- w-indium mononitride, +1.5% shear, axes [11-20] and [0001]: DFT (PBEsol) frequency of the lowest Γ-point optical mode (negative values denote imaginary frequencies) 83.70 cm⁻¹
- Mn3Ir in P63/mmc: PET-OMAD-S (machine-learned potential) frequency of the lowest Γ-point optical mode (negative values denote imaginary frequencies) 113.5 cm⁻¹
- HfVTi2O8 in P2: MACE-MPA-0 (machine-learned potential) frequency of the lowest Γ-point optical mode (negative values denote imaginary frequencies) -167.4 cm⁻¹
- SnPb2S3 in Immm, +1.5% (001) biaxial strain: PET-MAD-S 1.6 (machine-learned potential) frequency of the lowest Γ-point optical mode (negative values denote imaginary frequencies) -126.7 cm⁻¹
- Ba2AgSb in Fm-3m, +3% (001) biaxial strain: SevenNet-l3i5 (machine-learned potential) frequency of the lowest Γ-point optical mode (negative values denote imaginary frequencies) 49.80 cm⁻¹
- Pb2InAsO6 in P4/mmm: MACE-MPA-0 (machine-learned potential) frequency of the lowest Γ-point optical mode (negative values denote imaginary frequencies) -258.4 cm⁻¹
- Bi2SbTe2S in P-3m1: DFT-LDA frequency of the lowest Γ-point optical mode (negative values denote imaginary frequencies) 54.36 cm⁻¹
- stannite Cu2CdSnSe4 in I-42m: PBE+D3(BJ) frequency of the lowest Γ-point optical mode (negative values denote imaginary frequencies) 55.29 cm⁻¹
- BiSbSeTe2, free-standing 2D crystal: DFT (PBEsol) frequency of the lowest Γ-point optical mode (negative values denote imaginary frequencies) 43.51 cm⁻¹
- HfSSe in P3m1, +1.5% (0001) biaxial strain: rev-vdW-DF2 frequency of the lowest Γ-point optical mode (negative values denote imaginary frequencies) 105.4 cm⁻¹
- L10 PtPd in P4/mmm, -1% (001) biaxial strain: EAM (force field) frequency of the lowest Γ-point optical mode (negative values denote imaginary frequencies) 121.7 cm⁻¹
- NbOBr3 (niobium oxide tribromide) in C2/m: r2SCAN+D3(BJ) frequency of the lowest Γ-point optical mode (negative values denote imaginary frequencies) 30.15 cm⁻¹
- La2Si2O7 (lanthanum pyrosilicate) in Fd-3m, uniaxial [001] strain of -0.8%: DFT (PBE) frequency of the lowest Γ-point optical mode (negative values denote imaginary frequencies) 41.25 cm⁻¹
- LuCu2Li in Fm-3m, lattice parameters set to LuCu2In values: PET-OMAD-S (machine-learned potential) frequency of the lowest Γ-point optical mode (negative values denote imaginary frequencies) 84.17 cm⁻¹
- LaCuOS (lanthanum copper oxysulfide) in P4/nmm: DFT (PBEsol) frequency of the lowest Γ-point optical mode (negative values denote imaginary frequencies) 69.65 cm⁻¹, mean high-frequency relative permittivity 7.652, directionally averaged long-wavelength refractive index 2.766
- AuIn5Se8 in F-43m: PET-OMAD-S (machine-learned potential) frequency of the lowest Γ-point optical mode (negative values denote imaginary frequencies) -68.88 cm⁻¹
- WSTe in R3m, +1% biaxial strain in the (0001) plane, other dimensions held: optB88-vdW frequency of the lowest Γ-point optical mode (negative values denote imaginary frequencies) 146.9 cm⁻¹
- ZrSiC2 in R3m: PET-OMAD-S (machine-learned potential) frequency of the lowest Γ-point optical mode (negative values denote imaginary frequencies) 141.6 cm⁻¹
- CaMg2Bi2 in P-3m1, +3% [0001] uniaxial strain, lateral dimensions fixed: DFT-LDA frequency of the lowest Γ-point optical mode (negative values denote imaginary frequencies) 58.98 cm⁻¹
- MoB2 (molybdenum diboride) in P63/mmc: r2SCAN meta-GGA frequency of the lowest Γ-point optical mode (negative values denote imaginary frequencies) 203.6 cm⁻¹
- IrPtSi2 in Pmc21: PET-OMat-S (machine-learned potential) frequency of the lowest Γ-point optical mode (negative values denote imaginary frequencies) 50.92 cm⁻¹
- Mg2ZnO3 in P-3m1, uniaxial [0001] strain of +2%: PET-OMAD-S (machine-learned potential) frequency of the lowest Γ-point optical mode (negative values denote imaginary frequencies) 136.8 cm⁻¹
- CaScGaC2 in P-4m2: SevenNet-0 (machine-learned potential) frequency of the lowest Γ-point optical mode (negative values denote imaginary frequencies) -74.52 cm⁻¹
- SnSi3Ge4 in Amm2, -3% biaxial strain in the (001) plane: GFN1-xTB (tight binding) frequency of the lowest Γ-point optical mode (negative values denote imaginary frequencies) 27.30 cm⁻¹
- InAl7N8 in Pm: DFT (PBE) frequency of the lowest Γ-point optical mode (negative values denote imaginary frequencies) 103.9 cm⁻¹, mean high-frequency relative permittivity 4.900, directionally averaged long-wavelength refractive index 2.214
- Zn2SSe in P3m1, -1% uniaxial strain along [11-20]: SevenNet-0 (machine-learned potential) frequency of the lowest Γ-point optical mode (negative values denote imaginary frequencies) 67.18 cm⁻¹
- Ni7Pd in Fm-3m: EAM (force field) frequency of the lowest Γ-point optical mode (negative values denote imaginary frequencies) 111.3 cm⁻¹
- HfSi (hafnium monosilicide) in Cmmm: DFT (PBEsol) frequency of the lowest Γ-point optical mode (negative values denote imaginary frequencies) 96.66 cm⁻¹
- hexagonal lanthanum trichloride, biaxially strained by +3.6% in the (0001) plane, cell otherwise fixed: DFT (PBE) frequency of the lowest Γ-point optical mode (negative values denote imaginary frequencies) 70.45 cm⁻¹, mean high-frequency relative permittivity 3.566, directionally averaged long-wavelength refractive index 1.889, birefringence Δn (ne − no) 0.114 [experimental value: unstrained LaCl3 (hexagonal, P63/m): electronic permittivity = 3.71 (single crystal, in the basal plane, IR reststrahlen reflection fit), refractive index = 1.9]
- TiSi (titanium monosilicide) in Cmmm, -0.5% (010) biaxial strain: optB86b-vdW frequency of the lowest Γ-point optical mode (negative values denote imaginary frequencies) 126.5 cm⁻¹
- Al4P3As in R3m: DFT (PBE) frequency of the lowest Γ-point optical mode (negative values denote imaginary frequencies) 70.23 cm⁻¹, mean high-frequency relative permittivity 8.462, directionally averaged long-wavelength refractive index 2.909, birefringence Δn (ne − no) -0.003
- CuPt-ordered InGaP2, at 1.5 GPa: GFN1-xTB (tight binding) frequency of the lowest Γ-point optical mode (negative values denote imaginary frequencies) 50.79 cm⁻¹